Calculations on ordered Hf1.5Zr0.5Al [P-3m1] with DFT (PBEsol) yield a density of electronic states g(E) within roughly 0.2 eV on either side of the Fermi level of 0.890 states/eV per atom, a Hill-averaged shear modulus GH of 61.56 GPa, an E_VRH of 157.0 GPa, a c11 of 202.4 GPa, a c12 of 101.4 GPa and a c13 of 57.76 GPa.

Calculations on ScZrSnN [P-6m2] with rSCAN yield a density of electronic states g(E) within roughly 0.2 eV on either side of the Fermi level of 0.345 states/eV per atom.